Simulation summary

According to PBEsol, Al5P4Sb (I-4, #82) (remark: doubtful) has a me* of 0.31 mₑ.

At the PBEsol level, Cs2SrZn2S4 (C2/m, #12) shows a me* of 0.28 mₑ.

According to r2SCAN, CdAlSbSe (R3m) has a me* of 0.12 mₑ.

At the rVV10 level, MgSiS3 (R-3) shows a me* of 0.51 mₑ.

According to r2SCAN, HfSi2C3 (Imm2, #44) has a me* of 0.32 mₑ.

According to r2SCAN+D4+SOC, K2Ag2ThS4 (C2/m, #12) has a me* of 0.65 mₑ.

According to PBEsol, Sc2TiSnO7 (Cm, #8) (remark: doubtful) has a me* of 1.80 mₑ.

According to PBEsol, Ca6SeTe3S2 (C2, #5) (remark: doubtful) has a me* of 0.38 mₑ.

According to PBEsol, ZnHgSi2O6 (R3, #146) has a me* of 0.31 mₑ.

At the r2SCAN+rVV10 level, Ag2HfCl6 (P-31m, #162) (remark: doubtful) shows a me* of 0.98 mₑ.

According to PBEsol, KNaCdTe2 (I-4m2, #119) has a me* of 0.14 mₑ.

According to PBEsol, Cs3LaLu2S6 (Cm, #8) (remark: doubtful) has a me* of 0.54 mₑ.

According to LDA, SrPbO2 (Pmc21) has a me* of 0.33 mₑ.

According to r2SCAN, Cd5S3Te2 (C2, #5) has a me* of 0.12 mₑ.

At the r2SCAN level, Pb4Ge2SeTe5 (P3m1, #156) shows a me* of 0.20 mₑ.

According to r2SCAN+D3(BJ)-ATM, Sc2Al3AgSe8 (Imm2, #44) has a me* of 0.20 mₑ.

According to r2SCAN, Ca3Zn5S5Se3 (P3m1) has a me* of 0.22 mₑ.

According to optB86b-vdW, Rb2CdZrO4 (I-4, #82) has a me* of 0.54 mₑ.

According to r2SCAN, SrCaIn4O8 (F-43m, #216) has a me* of 0.31 mₑ.

At the PBEsol level, Ag2CdZrTe4 (I-42m) (remark: doubtful) shows a me* of 0.46 mₑ.

According to HSE06, Sr4MgTe5 (R-3m, #166) has a me* of 0.37 mₑ.

At the r2SCAN level, RbBiTe2 (R-3m, #166) shows a me* of 0.17 mₑ.

At the PBEsol level, ZnLuNO (Pmma, #51) shows a me* of 0.24 mₑ.

At the r2SCAN level, Na4Hg4Te3Se (Cm) shows a me* of 0.31 mₑ.